First-principles data

Formula  System  Method  Remark  Nearest-neighbour Ba–O distance, charge state 0 [Å]  off-center displacement of Ba (charge state 0) [Å]  Nearest-neighbour Ba–O distance, charge state -2 [Å]  off-center displacement of Ba (charge state -2) [Å]  Nearest-neighbour Ba–O distance, charge state -4 [Å]  off-center displacement of Ba (charge state -4) [Å]
tetragonal hafnium(IV) oxide  Ba-on-Hf substitution (Ba_Hf)  DD-RSH-CAM  this charge state isn't settled  2.49  0.18  2.47  0.00  2.45  0.03